Compound, Space group, System, Functional, Remark, Result
oxygen vacancy (V_O) close to the interface between amorphous HfO2 and amorphous InGaZn4O7, -, "0.6 Å into the amorphous InGaZn4O7 from interface 1, total charge 0, reaction: the O vacancy + H2 → 2 H on its cations", RPBE, one path at one site in one model; the H2 is bound to the site; the products have a lower arrangement; not checked against measurements, formation energy of the final state from the neutral site and gas-phase H2 0.53 eV
2H-WS2, P63/mmc, "interstitial Mg, with the pure elements as reservoirs", r2SCAN+rVV10 with HSE06 band edges, a lower state may be missing; not checked against measurements, defect formation energy with EF halfway between the VBM and CBM 0.43 eV; equilibrium charge state for a mid-gap Fermi level 2 e